Compound	Symmetry	System	Method	Remark	Result
Co9NdSi4	I4/mcm	-	r2SCAN meta-GGA	-	mass per unit volume 7.63 g cm⁻³; energy relative to competing phases -6 meV atom⁻¹; D(E_F) 0.38 per eV per atom
Zr9O2N4	P-3c1	(11-21) surface	r2SCAN meta-GGA	-	γ_surf 2.26 J/m²
Al2BeSiN4	I-42m	Cu_i center	a hydrogen-like model (on r2SCAN's band mass)	a hydrogen-like estimate	donor transition level below the conduction band minimum 0.07 eV
Sc4Nb4F27	P-1	-	r2SCAN meta-GGA	-	mass per unit volume 3.67 g cm⁻³; energy relative to competing phases 29 meV atom⁻¹; cohesive energy of the solid 5.54 eV per atom
CaCsSb	P4/nmm	-	r2SCAN+rVV10	-	mass per unit volume 3.83 g cm⁻³; energy relative to competing phases -98 meV atom⁻¹; cohesive energy of the solid 2.96 eV per atom
Be2SnGe2As2Te	P-4m2	-	r2SCAN+rVV10	-	G 45 GPa; tensile modulus 111 GPa
Ga3AsSe3	Cm	-	r2SCAN+rVV10	-	magnetization M 0.00 μ_B/atom
Mo3Ni3C	Fd-3m	-	r2SCAN meta-GGA	-	volume per atom 11.8 Å³/atom
Nb2ZnGa5	P-4m2	no spin	r2SCAN meta-GGA	-	ΔH_f -0.34 eV per atom
GaMg2F7	P42/mnm	-	HSE06 hybrid DFT	-	calculated min. direct gap 8.50 eV
MnTa48Si15	P1	single manganese impurity atom	r2SCAN meta-GGA	with the Mn on Ta	dopant heat of solution ΔH_sol 0.72 eV; dopant solution energy at the solubility limit 0.89 eV; dopant relaxation volume -3.1 Å^3; dopant–vacancy binding energy 0.38 eV
LiBaH3	Pm-3m	-	r2SCAN meta-GGA	-	volume per atom 12.8 Å³/atom